Simulation summary

crystal; symmetry; system; functional; result
Ca1 Cu3 Mg3; No. 176; (0001)-oriented surface, 8.4 Å film; DFT-r2SCAN; "mean NN distance 2.603 Å; height difference between the highest and lowest nuclei in the film 6.788 Å; shortest nearest-neighbor distance 2.411 Å"
Rh3 V1; No. 194; (0001)-oriented surface, 12.8 Å film; DFT-PBEsol; work function 5.2 eV